{"compound": "orthorhombic CuNi2SSi5Y3", "space_group": "Pmmn", "method": "DFT-r2SCAN", "density [g cm⁻³]": 5.19, "cohesion energy [eV/atom]": 5.28, "N(EF) [per eV per atom]": 0.235}